[PBEsol] ScTaN2 (space group P63/mmc), [0001], [1-100] shear strain component = +3%: calculated band gap = 0.00 eV